Calculated properties

LuPt5 in P6/mmm; PET-OMat-S (machine-learned potential); volume 18.2 Å³ per atom
ordered Sn0.3Ge0.7 in I-4m2; r²SCAN; formation energy 0.07 eV per atom
GeH2I2 in C2/m; AFQMC; cohesive energy 2.470 eV/atom
Sn3HgSTe3 in R3m; MACE-MPA-0 (machine-learned potential); lowest optical phonon at the zone centre (negative if imaginary) 13.67 cm⁻¹
Mg2SnHg2Te5 in R3m; OFR2; density of states within about 0.2 eV of the Fermi level 0.199 states/eV per atom
Ir2B3 in P63/mmc; LDA (VWN); density of states within about 0.2 eV of the Fermi level 0.226 states/eV per atom
Pt2PdNi3 in P3m1; PBEsol; formation energy 0.04 eV per atom
LiF2H in R-3m; LDA; formation energy -2.54 eV per atom; vs measured: formation enthalpy -225.22 kcal/mol (298 K)
Cu2ZnSiSe2Te2 in C2; r²SCAN; lowest optical phonon at the zone centre (negative if imaginary) 60.43 cm⁻¹
RbNaCdTe2 in P2/c; LDA (remark: doubtful: it includes the strain energy of another functional's geometry); energy relative to the I-4m2 order -3.592 meV/atom
CaZnCdWO6 in R3; PBEsol; formation energy -2.06 eV per atom
Na3CrH6 in C2/m; PBEsol; lowest optical phonon at the zone centre (negative if imaginary) 99.62 cm⁻¹
AgIrS2 in P-3m1; LDA (remark: doubtful: it relaxed to a cell whose proportions differ from the given one's by over 8%); hole mass (harmonic mean over directions) 1.427 m_e; shear modulus (Hill average) 15.85 GPa; Young's modulus (Hill average) 45.73 GPa; elastic constant C11 201.3 GPa; elastic constant C12 102.7 GPa
K5CuSb2 in R-3m; r²SCAN; formation energy -0.49 eV per atom
LiTl2CoF6 in C2/c; r²SCAN; largest spin moment on one atom 3.210 μB
CdHg3S4 in P-43m; revTPSS (remark: doubtful: it includes the strain energy of another functional's geometry); formation energy -0.20 eV per atom